Simulation summary

At the r²SCAN+rVV10 level, Nb_5 on unpassivated Si(100) p(2×2) (buckled-dimer reconstruction) (energetically preferred flat adsorption geometry) (remark: an atom lies within the surface; the flat form isn't level) shows a shortest Nb-Nb distance within the cluster of 2.60 Å, a shortest distance to a surface Si atom of 2.44 Å, a net Bader charge on the cluster of 3.06 e, a net Hirshfeld spin moment on the cluster of 1.0 μB and an adhesion energy against the free cluster frozen in this shape (positive if bound) of 17.03 eV.

At the r²SCAN+rVV10 level, a 5-atom Nb cluster on β-Si3N4(10-10) with 4.5 NH2 and 4.5 NH per nm² (lowest flat-lying form) (remark: the flat form isn't level) shows a shortest Nb-Nb distance within the cluster of 2.20 Å, a shortest distance to a surface H atom of 1.96 Å, a net Bader charge on the cluster of 0.54 e, a net Hirshfeld spin moment on the cluster of 1.1 μB and an adhesion energy against the free cluster frozen in this shape (positive if bound) of 3.90 eV.

At the r²SCAN+rVV10 level, Nb_5 cluster adsorbed on Ag(111) (energetically preferred flat adsorption geometry) shows a shortest Nb-Nb distance within the cluster of 2.27 Å, a shortest distance to a surface Ag atom of 2.74 Å, a net Bader charge on the cluster of 1.57 e, a net Hirshfeld spin moment on the cluster of 0.0 μB and an adhesion energy against the free cluster frozen in this shape (positive if bound) of 8.90 eV.

At the r²SCAN+rVV10 level, a 6-atom Nb cluster on monolayer MoSe2 (lowest flat-lying form) shows a shortest Nb-Nb distance within the cluster of 2.22 Å, a shortest distance to a surface Se atom of 2.57 Å, a net Bader charge on the cluster of 1.67 e, a net Hirshfeld spin moment on the cluster of 0.1 μB and an adhesion energy against the free cluster frozen in this shape (positive if bound) of 5.19 eV.

According to DFT (PBEsol), a 3-atom Nb cluster on θ-TaN(0001) with a full layer of NH in the sites of the next N (minimum-energy piled-up or vertical arrangement) (remark: an idealized termination) has a shortest Nb-Nb distance within the cluster of 2.58 Å, a shortest distance to a surface N atom of 2.06 Å, a net Bader charge on the cluster of 1.76 e, a net Hirshfeld spin moment on the cluster of 2.5 μB and an adhesion energy against the free cluster frozen in this shape (positive if bound) of 7.14 eV.

At the DFT (PBEsol) level, a 5-atom Nb cluster on Ti(0001) (lowest heaped or upright form) (remark: the program warned about an electronic state; the slab's magnetism may be an artefact) shows a shortest Nb-Nb distance within the cluster of 2.50 Å, a shortest distance to a surface Ti atom of 2.41 Å, a net Hirshfeld spin moment on the cluster of 0.0 μB and an adhesion energy against the free cluster frozen in this shape (positive if bound) of 17.24 eV.